Calculated properties

According to r2SCAN, MgHfSi2O7 in Imma has a mean atomic volume of 9.0 Å^3/atom.
According to r2SCAN, Ba9Sc2Hf6O23F2 in I-4m2, No. 119 has a particle elongation (Gibbs–Wulff construction) of 1, an equilibrium crystal shape (ECS) flatness of 2.03, a surface area fraction of the dominant form on the equilibrium crystal shape of 50 %, an area-averaged γ of the equilibrium crystal shape (ECS) of 0.87 J m-2 and a formation energy of a 5 nm nanoparticle of -3.507 eV atom⁻¹.